## GaRh₂SnY (space group P4/nmm)
MACE-MPA-0 (machine-learned potential) results
remark: without LO-TO splitting
highest phonon wavenumber at q = 0 (without LO–TO splitting): 256 cm^-1

## Cd₇S₂SeTe₄ (space group R3m)
SevenNet-l3i5 (machine-learned potential) results
remark: without LO-TO splitting
highest phonon wavenumber at q = 0 (without LO–TO splitting): 180 cm^-1

## C₁₄H₈S₆ (space group P2₁/c), under 4 GPa
rVV10 results
remark: without LO-TO splitting
highest phonon wavenumber at q = 0 (without LO–TO splitting): 3239 cm^-1

## Sr3Mg2Ag2P4 (space group P-3m1)
DFT-PBEsol results
remark: without LO-TO splitting
highest phonon wavenumber at q = 0 (without LO–TO splitting): 331 cm^-1

## Fe₅Ga (space group P4/mmm)
PET-OMat-S (machine-learned potential) results
remark: without LO-TO splitting
highest phonon wavenumber at q = 0 (without LO–TO splitting): 277 cm^-1

## Al₄As₃InN₂ (space group I4̄m2)
DFT (LDA) results
remark: without LO-TO splitting
highest phonon wavenumber at q = 0 (without LO–TO splitting): 536 cm^-1

## C2H2N6O4 (space group P21/c), at 4.5 GPa
r2SCAN+D3(BJ) results
remark: without LO-TO splitting
highest phonon wavenumber at q = 0 (without LO–TO splitting): 3220 cm^-1

## LiNaTe₂Zn (space group P3m1)
DFT-PBEsol results
remark: without LO-TO splitting
highest phonon wavenumber at q = 0 (without LO–TO splitting): 346 cm^-1